DFT results

When Hf2AlN MAX phase in P63/mmc is calculated with MACE-MPA-0 (machine-learned potential), the formation energy is -1.08 eV per atom.

We ran DFT-PBEsol on CoAu2CuSn2 in Immm (remark: not the ground state) and found that its formation energy is -0.04 eV per atom.

We ran RPA@PBEsol on intermetallic HfTiMoPt in P4mm, No. 99 (remark: doubtful: it includes the strain energy of another functional's geometry) and found that its formation energy is -0.60 eV per atom.

We ran MACE-MPA-0 (machine-learned potential) on BiSb3S4O4 in Amm2, No. 38 and found that its formation energy is -0.83 eV per atom.

We ran rSCAN on LiScSe2 in P-3m1 and found that its formation energy is -1.83 eV per atom.

When KPbF3 in Pmmn is calculated with rev-vdW-DF2 (remark: doubtful: it includes the strain energy of another functional's geometry), the formation energy is -2.57 eV per atom.

We ran DFT (LDA) on HfTaSi2CGe3 in Cm (remark: doubtful: it includes the strain energy of another functional's geometry) and found that its formation energy is 0.10 eV per atom.

We ran DFT-HSE06 on La2NiSi3 in Pmm2 and found that its formation energy is -0.86 eV per atom.

When Zr3SeTe5 in P3m1, No. 156 is calculated with r2SCAN+rVV10 (remark: doubtful: it includes the strain energy of another functional's geometry), the formation energy is -1.14 eV per atom.

When Sr2Fe2OS2H2 in I4/mmm is calculated with TM (remark: doubtful: it includes the strain energy of another functional's geometry), the formation energy is -1.06 eV per atom.

We ran vdW-DF-cx on HfSnPtSe5S in P1, No. 1 (remark: doubtful: it includes the strain energy of another functional's geometry) and found that its formation energy is -0.66 eV per atom.

When intermetallic CoNi2Cu3Sn6 in R-3, No. 148 is calculated with MACE-MPA-0 (machine-learned potential), the formation energy is -0.11 eV per atom.

We ran DFT-PBEsol on Rb2NbSeCl5 in I4mm, No. 107 and found that its formation energy is -1.57 eV per atom.

When LaPbSbO6 in P312, No. 149 is calculated with DFT-PBEsol, the formation energy is -1.89 eV per atom.

When the platinum palladium silicide PtPdSi in F-43m, No. 216 is calculated with RPA@r2SCAN, the formation energy is -0.62 eV per atom.

When Al2PSb in Cm, No. 8 is calculated with r2SCAN+D3(BJ), the formation energy is -0.43 eV per atom.

When intermetallic LaHf2Ga2 in I4/mmm, No. 139 is calculated with r2SCAN+rVV10, the formation energy is -0.42 eV per atom.

We ran MS1 on Li2HOCl in P4mm (remark: doubtful: it includes the strain energy of another functional's geometry) and found that its formation energy is -1.72 eV per atom.

When intermetallic WCu3Al4 in Cmmm, No. 65 is calculated with vdW-DF3-opt1 (remark: doubtful: it includes the strain energy of another functional's geometry), the formation energy is -0.14 eV per atom.

When intermetallic Ti3Ni2Zn3 in P-62m, No. 189 is calculated with DFT-PBEsol, the formation energy is -0.32 eV per atom.

We ran optPBE-vdW on NbMoSSe3 in P3m1 and found that its formation energy is -0.82 eV per atom.

When intermetallic Lu2NiZn in Fm-3m, No. 225 is calculated with PET-OMat-S (machine-learned potential), the formation energy is -0.40 eV per atom.

We ran DFT-r2SCAN on the indium gallium aluminum phosphide InGaAlP3 in P63mc, No. 186 (remark: doubtful: two programs disagree under PBEsol) and found that its formation energy is -0.51 eV per atom.

We ran DFT-r2SCAN on InGa2As2Sb in Cm, No. 8 and found that its formation energy is -0.30 eV per atom.

We ran DFT-HSE06 on the scandium yttrium aluminum nitride Sc2YAlN4 in P3m1, No. 156 and found that its formation energy is -1.60 eV per atom.

When the sodium iridium telluride NaIrTe2 in P-3m1, No. 164 is calculated with RPA@r2SCAN, the formation energy is -0.60 eV per atom.

When the lead mercury zinc sulfide PbHg2ZnS4 in I-42m, No. 121 is calculated with r2SCAN+rVV10+SOC, the formation energy is -0.46 eV per atom.

We ran DFT-PBEsol on the hafnium aluminum silicide Hf2AlSi2 in Immm, No. 71 and found that its formation energy is -0.70 eV per atom.

When intermetallic HfTiMnNi in P4mm, No. 99 is calculated with MACE-MPA-0 (machine-learned potential), the formation energy is -0.36 eV per atom.

We ran DFT-r2SCAN on Sr2MgN6C6O6 in R-3 and found that its formation energy is -1.34 eV per atom.

When SrMg2AsP in P-3m1, No. 164 (2 + 2 superlattice) is calculated with DFT (LDA) (remark: doubtful: it includes the strain energy of another functional's geometry), the formation energy is -1.00 eV per atom.

We ran DFT-r2SCAN on InGa4AlNAs5 in Cm, No. 8 and found that its formation energy is -0.39 eV per atom.